Calculated properties

Q: What does PBEsol give for a (010) film of Au$_5$Cu (about 8 Å thick ({11-20} on the underlying hexagonal axes), with Ag for the outermost Au)?
A: The WF is 4.39 eV.

Q: What does HISS give for a CaCo$_4$In$_6$(001) slab (space group I-42m) (4.8 Å film) (remark: doubtful)?
A: The WF is 4.10 eV.

Task: estimate the vdW-DF2 result for a (10-10) film of Ta$_2$Fe$_3$Co (about 12 Å thick (on the ordered crystal's own axes)).
Answer: WF 4.59 eV

Task: estimate the r2SCAN+SOC result for a Ti$_5$In(10-10) slab (space group P-62m) (8.7 Å film).
Answer: WF 3.10 eV

Task: estimate the AM05 result for a CoGa$_2$(010) slab (space group Fddd) (4.3 Å film).
Answer: WF 4.28 eV

Q: What does HSE06 give for a Hf$_3$PtAl$_3$Ge$_2$(10-10) slab (space group P-62m) (5.9 Å film)?
A: The WF is 3.55 eV.

Q: What does r2SCAN+SOC give for a Hf$_2$ZrRhAu$_2$Al$_3$(010) slab (space group Amm2) (11.6 Å film)?
A: The WF is 3.72 eV.

Q: What does HSE06 give for the (110) surface of TiNi4Al5 (space group P4/mmm) (8.0 Å film)?
A: The WF is 4.64 eV.

Task: estimate the r2SCAN result for a (110) film of MgZrAg (about 12 Å thick (on the ordered crystal's own axes), with Cu for the outermost Ag) (remark: doubtful).
Answer: WF 3.91 eV

Q: What does PBEsol give for a ScMnSi(100) slab (space group P4/nmm) (9.4 Å film)?
A: The WF is 3.99 eV.

Task: estimate the PBEsol result for the (110) surface of Fe4PdNi5 (space group Pmmm) (4.1 Å film).
Answer: WF 4.99 eV

Task: estimate the PBEsol result for a (10-10) film of Pd$_2$Ga$_2$Al (about 11 Å thick (on the ordered crystal's own axes), with Sn for the outermost Ga).
Answer: WF 4.53 eV

Q: What does AM05 give for an AuCrTe$_2$(11-20) slab (space group R-3m) (5.9 Å film)?
A: The WF is 4.79 eV.

Q: What does vdW-DF3-opt2 give for a MgY$_2$S$_3$(110) slab (space group I4/mmm) (10.7 Å film)?
A: The WF is 2.75 eV.

Task: estimate the HSE06 result for a Pd$_3$AgTe(010) slab (space group P2$_1$/m) (7.1 Å film).
Answer: WF 4.83 eV

Q: What does r2SCAN+SOC give for a Pt$_7$Cu$_4$(010) slab (space group P-1) (9.2 Å film)?
A: The WF is 5.10 eV.